First-principles data

At the HSE06 level, C on O's site next to Ta on Hf's site in HfZrO4 (Pc) (polar orthorhombic phase, Hf and Zr in alternate (001) planes, charge 0, spin 1/2, on the O site with 2 Hf and 1 Zr at a mean 2.11 Å, about C1 symmetry, nucleus: Hf with 6 O at 2.05 to 2.25 Å and 1 C at 2.23 Å, 2.23 Å from the atom with the most spin) (remark: hardly checked against measurements for such a metal; this charge is never the stable one; the isotropic part lacks core polarization) shows a ¹⁷⁷Hf principal hyperfine coupling constant (smallest in magnitude) of -10.3 MHz, an intermediate-magnitude principal value of the ¹⁷⁷Hf hyperfine tensor of -11.8 MHz and a ¹⁷⁷Hf A-tensor eigenvalue of largest magnitude of -12.4 MHz.

At the HSE06 level, nitrogen incorporated on the oxygen sublattice complexed with barium incorporated on the hafnium sublattice in monoclinic HfO$_{2}$ (charge +2, spin 1/2, on the O site with 3 Hf at a mean 2.08 Å, about C1 symmetry, nucleus: Hf with 6 O at 2.00 to 2.22 Å, 3.26 Å from the atom with the most spin) (remark: the isotropic part lacks core polarization) shows a ¹⁷⁷Hf principal hyperfine coupling constant (smallest in magnitude) of 4.90 MHz, an intermediate-magnitude principal value of the ¹⁷⁷Hf hyperfine tensor of 5.17 MHz and a ¹⁷⁷Hf A-tensor eigenvalue of largest magnitude of 8.88 MHz.